Computed values

Ca1 Cl6 In2 Mn1 (#148) / r²SCAN+U+rVV10 / calculated band gap: 3.80 eV
Ga1 O7 Pm2 Sb1 (#74) / r²SCAN (remark: 4f levels left out) / calculated band gap: 3.11 eV
Ba2Pd3Al9 (C2/c) / r²SCAN / calculated band gap: 0.00 eV
Cs1 F2 (#139) / HSE06 / calculated band gap: 4.41 eV